Computed values

Compound, System, Theory, Remark, Minimum C-W distance between adsorbate C and surface W [Å]
"CO2 on unpassivated, bare W(110)", "molecular adsorption, coverage 0.88 nm⁻²", rev-vdW-DF2, "at best metastable, as a reacted form is lower in r2SCAN+rVV10", 2.10